Computed values

r²SCAN-L predicts that Al3Pd2RhZr3 (space group P-62m) (remark: doubtful: it includes the strain energy of another functional's geometry) has a formation energy of -0.76 eV per atom.
vdW-DF-cx gives MgLa2O4 (space group Imma) (remark: doubtful: it includes the strain energy of another functional's geometry) a formation energy of -3.23 eV per atom.
rVV10 gives SnGeMoSiO6 (space group R3) a formation energy of -1.86 eV per atom.
GGA-PBEsol predicts that AlNaSe2 (space group I4/mcm) has a formation energy of -1.01 eV per atom.
GGA-PBEsol gives RuRh2Zn (space group I-4m2) a formation energy of -0.03 eV per atom.
r²SCAN gives In3ScO6 (space group R3) a formation energy of -2.32 eV per atom.
SevenNet-l3i5 (machine-learned potential) gives Cu3Ta (space group Pm-3m) a formation energy of 0.24 eV per atom.
revTPSS predicts that Ga2S2Se (space group I41md) (remark: doubtful: it includes the strain energy of another functional's geometry) has a formation energy of -0.66 eV per atom.
GGA-PBEsol gives Pb5Si3 (space group Amm2) a formation energy of 0.40 eV per atom.
TPSS gives Na4Au2PSb (space group Amm2) a formation energy of -0.44 eV per atom.
r²SCAN gives Nb2SrS6 (space group C2/m) a formation energy of -1.29 eV per atom.
revTPSS gives SrBaICl3 (space group R3m) a formation energy of -2.43 eV per atom.
PBEsol+D3(BJ) gives Sb2Se2BrCl (space group Cm) (remark: doubtful: it includes the strain energy of another functional's geometry) a formation energy of -0.52 eV per atom.
HSE predicts that Sc5YSe3S3 (space group Cm) has a formation energy of -1.95 eV per atom.
MS-B86bl gives Cr6PdPtN2 (space group Fm-3m) a formation energy of -0.06 eV per atom.
r²SCAN+D3(BJ)-ATM gives In5B2NSb6 (space group R3m) (remark: doubtful: it includes the strain energy of another functional's geometry) a formation energy of 0.20 eV per atom.
GGA-PBEsol gives Ga2BaAs2O7 (space group R32) a formation energy of -1.89 eV per atom.
r²SCAN+rVV10 predicts that Sn3Co2Mn (space group Cmmm) has a formation energy of -0.05 eV per atom.
MACE-MPA-0 (machine-learned potential) gives IrPdIn (space group C2/m) a formation energy of -0.11 eV per atom.
HSE predicts that InFeMn2 (space group F-43m) (remark: not the ground state; doubtful) has a formation energy of 0.14 eV per atom.
r²SCAN+D3(BJ)-ATM gives SnSr2O2Se2 (space group C2/m) (remark: doubtful: it includes the strain energy of another functional's geometry) a formation energy of -2.14 eV per atom.
BEEF-vdW predicts that ZnPtY2 (space group Amm2) has a formation energy of -0.81 eV per atom.
BLYP gives AlGa3Sb2PN (space group Pm) (remark: doubtful: it includes the strain energy of another functional's geometry) a formation energy of -0.18 eV per atom.
WC predicts that Ti2HfZn3N6 (space group C2/m) (remark: doubtful: it includes the strain energy of another functional's geometry) has a formation energy of -0.87 eV per atom.